{"compound": "HfV3MoOs", "space_group": "R3m", "method": "DFT-r2SCAN", "atomic volume [Å³/atom]": 15.2}